ZrCo3B2 (space group P6/mmm) (compare: mixture) was studied in BEEF-vdW against the same mixture, where its reaction energy for formation from competing phases with the BEEF-vdW functional equals -2 meV atom⁻¹.
LuAlSnO5 (space group Pbam) was studied in an optimally tuned hybrid (PBE-based), where its tuned SR EXX fraction equals 28.8 % and its position variance ⟨r²⟩ − ⟨r⟩² of the tuning Wannier function equals 1.10 Å².
Within HSE06, NaBaP (space group P63/mmc) is found to have a calculated energy gap of 1.3 eV.
Within r2SCAN, MoCoB4 (space group P-6m2) is found to have a magnetic moment per atom of 0.0 Bohr magnetons per atom.